First-principles data

Crystal; Symmetry; Case; Method; Result
CuAu-ordered Ga2SbAs; P-4m2; +0.8% biaxial strain in the (110) plane; LDA; volume 25.4 Å³ per atom
Sr2CuTl2O6; Cmce; -0.8% uniaxial strain along [010]; MACE-MPA-0 (machine-learned potential); "energy relative to the unstrained cell 0.269 meV/atom; uniaxial stress, positive in tension -0.714 GPa"